First-principles data

With r2SCAN meta-GGA, we obtain for rhombohedral Ba6SnNb4O18(10-17) (R-3m) (BaO-terminated, with O, BaO, BaO and Ba beneath, from the bulk band edges) an ionisation energy of 4.59 eV. Calculations on rhombohedral TiNbC2(10-14) (R-3m) (TiNbC2-terminated, with TiNbC2 beneath) with r2SCAN meta-GGA yield a γ_surf of 1.61 J/m^2. Calculations on monoclinic C4H10N2O10Zn(001) (C2/c) (H-terminated, with O and H beneath, from the bulk band edges) with HSE06 hybrid DFT yield an ionisation energy of 8.16 eV. Calculations on the Mg(La) defect in double perovskite La2ZnPtO6 with r2SCAN with HSE06 band edges (remark: further charges may be stable) yield an acceptor level (0/1-) above E_v of 0.42 eV and an acceptor level (0/1-) below E_c of 2.92 eV. With r2SCAN meta-GGA, we obtain for orthorhombic Zn3MoN4(001) (Pmn2_1) (terminated by 3 N, with Zn3Mo beneath and, on the other side, N-terminated, with Zn3Mo beneath) an average surface energy of the two slab faces of 1.39 J/m^2, an E_SS − E_V (filled surface states) of 0.40 eV, an energy of the lowest unoccupied surface state below the CBM of 0.29 eV and a mean direction-averaged surface stress (tensile positive) of -1.9 N/m. With r2SCAN with HSE06 band edges, we obtain for the Li(Mg) defect in tetragonal BaMgO2 (P4/nmm) (remark: further charges may be stable) a full width at half maximum of the emission band at 300 K for electron capture at charge 0 of 0.56 eV. With HSE06 hybrid DFT, we obtain for the S(P) defect in orthorhombic HgP2 (Pna2_1) (site 4a at 0.01 0.73 0.15) a transition level (1+/1-) above E_v of 1.50 eV and a transition level (1+/1-) below E_c of 0.42 eV. With HSE06 hybrid DFT, we obtain for monoclinic Ag2Al2TeSe3(110) (C2) (Se-terminated, with Al beneath, from the bulk band edges) an ionisation energy of 6.22 eV.